{"compound": "YAG (Al5Y3O12)", "space_group": "Ia-3d", "system": "W_Y", "method": "r2SCAN with HSE06 band edges", "remark": "spin-orbit coupling matters here, and is left out; less sure for a partly filled d or f shell; the host's gap may be too narrow", "transition level above valence band (+2/+1) [eV]": 2.96, "transition level below conduction band (+2/+1) [eV]": 3.30, "transition level above valence band (+1/0) [eV]": 4.68, "transition level below conduction band (+1/0) [eV]": 1.57}
{"compound": "an O vacancy in amorphous In-Ga-Zn oxide (In:Ga:Zn = 1:1:2)", "method": "HISS", "remark": "a learned potential made the glass; not checked against measurements; in r2SCAN it would probably ionise first at most sites; a larger cell would probably lower r2SCAN's barrier at most sites", "standard deviation over sites of the lowest single-hop barrier (charge 0, the vacancy moves) [eV]": 0.80}
{"compound": "gaseous BMe2(O2CH)", "system": "name: (formato)dimethylborane", "method": "ωB97X-D3(BJ)", "zero-point energy [eV]": 2.806}
{"compound": "Br⁺ fragment ion production via e⁻ + ZrCl2Br2 → ZrCl2Br + Br⁺ + 2e⁻ in the gas phase", "method": "PBE0-D3(BJ)//ωB97X-D3(BJ)", "remark": "not checked against measurements", "thermochemical threshold energy at 0 K [eV]": 15.95}
{"compound": "substrate-free Hf0.5Zr0.5O2 film with a thickness of 6 cation layers, cut parallel to the (010) plane of the polar Pca21 crystal", "system": "polar axis along c, alternating Hf and Zr planes, 2 H2O adsorbed per 27 Å² surface cell on each side", "method": "LDA on r2SCAN+rVV10 geometries", "remark": "the same calculation in r2SCAN+rVV10 missed its lab check", "surface energy (mean of both faces, relative to the crystal and free H2O at 0 K) [J/m²]": -0.42, "energy change from the bare film (per H2O taken up, negative if favorable) [eV]": -2.030}
{"compound": "Mo(NMe2)4 adsorbed on bare Cu(111)", "system": "0.67 intact molecules per nm²", "method": "vdW-DF2", "shortest bond from adsorbate Mo to surface Cu [Å]": 2.94}
{"compound": "TiRu", "space_group": "Pm-3m", "system": "slip by 1/2[1-11] on the (110) plane", "method": "RPBE on r2SCAN geometries", "remark": "not checked against measurements", "unstable stacking fault energy (also relaxed sideways) [mJ/m²]": 1468}
{"compound": "Ir(111), with a quarter layer of O in fcc hollows (2×2)", "system": "O atom (bonded to 3 Ir of the surface) of reacted N2O (split into N2 (on Ir) and O (on Ir)), coverage 0.98 per nm²", "method": "RPBE ΔSCF on r2SCAN+rVV10 geometries", "remark": "not checked against measurements; other products may be lower", "core-level O 1s binding-energy shift (relative to O bonded to N in gaseous N2O, after adding the adsorbate-free surface's work function) [eV]": -6.20}
{"compound": "titanium-doped Hf0.5Zr0.5O2, orthorhombic, space group Pbcn (No. 60), 6.25% cation-site doping", "system": "epitaxial constraint: polar phase (001), biaxial strain -3%, orientation of lowest energy for this phase, 1 SQS, Hf15Zr15Ti2O64", "method": "HSE06 on r2SCAN+rVV10 geometries", "remark": "not checked against measurements", "highest filled level relative to the polar Pca21 film's (aligned at the anions) [eV]": -0.45, "lowest empty level relative to the polar Pca21 film's (aligned at the anions) [eV]": 0.14}
{"compound": "Cl + Xe system (two neutral atoms in free space)", "system": "energies in the center-of-mass system, classical scattering by the repulsive branch of the lowest state identified", "method": "scalar-relativistic MP2", "remark": "not checked against measurements", "momentum-transfer cross section (at 100 eV) [Å²]": 4.90, "momentum-transfer cross section (at 300 eV) [Å²]": 2.89, "momentum-transfer cross section (at 1000 eV) [Å²]": 1.42}
{"compound": "bare a-HfO2", "system": "ligand transfer O* + CCl4 → O-CCl3* + Cl*, which hands Cl to a top Hf atom (originally bonded to 5 O), cell area 1.19 nm²", "method": "HSE06-D3(BJ)//r2SCAN+rVV10", "remark": "not checked against measurements; one patch of a glass that a learned potential made", "adsorption energy before reaction (negative if bound) [eV]": -0.98, "reaction energy (from the separated reactants to the product) [eV]": -2.22}
{"compound": "the reaction Ru(CH3NC(CH3)NCH2)(Me-amd)(CO)2* → Ru(Me-amd)(CO)2* + CH3NC(CH3)NCH2* on Al-terminated RuAl(100)", "system": "Me-amd: N,N'-dimethylacetamidinate", "method": "optB88-vdW//rev-vdW-DF2", "remark": "this method puts whole depositions too far uphill", "reaction energy (each species adsorbed separately) [eV]": -1.19}